DFT results

When In₅As₃SO₂ (Pmm2, No. 25) (uniaxial [100] strain of +0.8%) is calculated with r²SCAN (remark: without LO-TO splitting), the ω_max(Γ) is 509 cm⁻¹.